First-principles data

compound & space group & system & method & remark & result \\
\hline
tetragonal Cu2La & I4_1/amd & (100) surface plane, 11.9 Å thin film & DFT (r2SCAN) & - & DOS near E_F (about ±0.2 eV) 0.573 states/eV per atom \\
rhombohedral Ga6Cu8Ni & R-3 & (0001) surface plane, 9.9 Å thin film & hybrid DFT (HSE06) & - & work function φ 4.20 eV \\
Ta5W4Pd & P4/mmm & (101) surface, 12.7 Å film & DFT (PBEsol) & - & work function φ 4.06 eV \\
trigonal PtHfS2Se2 & P-3m1 & substitutional Sb impurity at the Se site (Sb(Se)), substituted fraction x = 1/8 & r2SCANh & doubtful: a hybrid seldom loses a moment, so this one has probably kept a false state from its start & theoretical largest E_g near the Fermi energy 0.416 eV; theoretical electronic gap between occupied and empty levels 0.000 eV; total spin moment m_s of the cell 0.000 μ_B; maximum site-projected spin moment 0.000 μ_B \\
NaLi2Sc6Nb3N12 & Fmm2 & - & hybrid DFT (HSE06) & - & average distance from Na to its 6 nearest neighbors 2.346 angstrom \\
orthorhombic PbCuSm & Cmc2_1 & - & DFT (PBEsol) & - & V/N 23.3 Å³ per atom \\
orthorhombic PbTe2 & Pnnm & (001) surface plane, 9.5 Å thin film & hybrid DFT (HSE06) & - & CBM depth below vacuum 3.63 eV \\
hexagonal AlZnMg & P-62m & substitutional Cd impurity at the Mg site (Cd(Mg)), 16.7% Cd doping & MS2 & - & DOS near E_F (about ±0.4 eV) 0.337 states/eV per atom \\
monoclinic Sn2HfS6 & C2/m & two-dimensional (2D) nanosheet, 1 monolayer & r2SCAN+D3(BJ) & - & ΔH_f -0.91 eV per atom \\
trigonal Ni2HfAs2 & P-3m1 & substitutional Pt impurity at the Ni site (Pt(Ni)), substituted fraction x = 1/12 & PBEsol+DMFT & - & largest persistent d-electron local moment in the paramagnet 0.063 μ_B; maximum equal-time d-shell moment 0.995 μ_B \\
Pd4Nb5As4 & - & (110)-cut slab, approximately 7 Å thick & DFT (PBEsol) & - & work function φ 4.26 eV \\
MoP & P3m1 & W substituting for Mo, 1 in 18 & DFT (PBEsol) & - & DOS near E_F (about ±0.4 eV) 0.399 states/eV per atom \\